When the (100) surface plane of RhNbAs₂ [Pnma] (8.5 Å thick film) is calculated with r2SCAN+SOC, the DOS near EF (about ±0.2 eV) is 0.616 states/eV per atom.

When NbZrCGe [P3̄m1] is calculated with PBEsol, the DOS near EF (about ±0.2 eV) is 0.369 states/eV per atom, the polycrystalline shear modulus in the Voigt-Reuss-Hill approximation is 104.3 GPa, the Young's modulus (Voigt–Reuss–Hill average) is 262.2 GPa, the C11 is 289.8 GPa, the C12 is 114.4 GPa and the C13 is 130.2 GPa.